First-principles data

* NbW3TiC5 (space group P3m1): DFT (PBEsol) formation energy -0.23 eV/atom
* CsClF2 (space group R-3m): DFT-LDA (remark: doubtful: it includes the strain energy of another functional's geometry) formation energy -1.90 eV/atom
* HfRu4VN6 (space group P3m1): N12 formation energy 0.06 eV/atom
* BaBeAsH (space group P3m1): RPA@r²SCAN formation energy -0.84 eV/atom
* Ba3Mg5Ge4 (space group P-43m): DFT (PBEsol) formation energy -0.29 eV/atom
* BaNiCuSi (space group P-6m2): rev-vdW-DF2 (remark: doubtful: it includes the strain energy of another functional's geometry) formation energy -0.36 eV/atom
* SrZnOTe (space group Cmc21): DFT (PBEsol) formation energy -1.60 eV/atom
* AuCuGa2Te3Se (space group Cm): PET-MAD-S 1.6+D3(BJ) (machine-learned potential) formation energy -0.31 eV/atom
* Cu4In3AuSn4 (space group I-42m): LAK (remark: doubtful: it includes the strain energy of another functional's geometry) formation energy 0.07 eV/atom
* Ti3MoGe2 (space group P-3m1): vdW-DF-cx formation energy -0.54 eV/atom
* In2ZnZrN4 (space group Pm): DFT (PBEsol) formation energy -0.42 eV/atom
* AgAuGa2Te4 (space group P1): HSE06 hybrid DFT (remark: doubtful: it relaxed to a cell whose proportions differ from the given one's by over 8%) formation energy -0.25 eV/atom
* La3SnO (space group Pm-3m): DFT (PBEsol) formation energy -1.63 eV/atom
* Ba2IrNiO6 (space group Fm-3m): HSE06 hybrid DFT (remark: doubtful: it includes the strain energy of another functional's geometry) formation energy -1.78 eV/atom
* In2AlGa2P4As (space group Cm): PET-OMat-S+D3(BJ) (machine-learned potential) formation energy -0.33 eV/atom
* Sr2ThLi2S5 (space group C2/m): DFT (PBEsol) formation energy -1.90 eV/atom
* TiV3C4 (space group Pmm2): r2SCAN meta-GGA formation energy -0.14 eV/atom
* Ca3ZnN2O (space group P4/mmm): LAK (remark: doubtful: it includes the strain energy of another functional's geometry) formation energy -1.52 eV/atom
* Nb5Mn (space group Cmmm): MACE-MPA-0 (machine-learned potential) formation energy -0.03 eV/atom
* LaPd2Ga3 (space group P6/mmm): OFR2 formation energy -0.78 eV/atom
* Cd6MgS7 (space group R3m): r2SCAN meta-GGA formation energy -0.94 eV/atom
* Rb2Li2PbO4 (space group C2/m): optB88-vdW formation energy -1.72 eV/atom
* Pb5Ge4Si3 (space group P3m1): DFT (PBEsol) formation energy 0.33 eV/atom
* YCu3B2 (space group P6/mmm): r2SCAN meta-GGA formation energy 0.01 eV/atom
* Mg2SiS4 (space group Fd-3m): DFT (PBEsol) formation energy -1.05 eV/atom
* Cs2GeCl4Br2 (space group I4/mmm): r2SCAN meta-GGA formation energy -1.58 eV/atom
* Rh3NiGa2 (space group P-3m1): vdW-DF-cx (remark: doubtful: it includes the strain energy of another functional's geometry) formation energy -0.45 eV/atom
* BaHgSbH (space group P4/nmm): DFT (PBEsol) formation energy -0.55 eV/atom
* Rb3LuBr5Cl (space group P1): HSE06 hybrid DFT formation energy -2.08 eV/atom
* Au5InAl4 (space group P4/mmm): r²SCAN+SOC formation energy -0.24 eV/atom
* InAlTe2 (space group I4/mcm): DFT-LDA (remark: doubtful: it includes the strain energy of another functional's geometry) formation energy -0.34 eV/atom
* Mo4CuPt3 (space group Amm2): PET-OMat-S (machine-learned potential) formation energy -0.19 eV/atom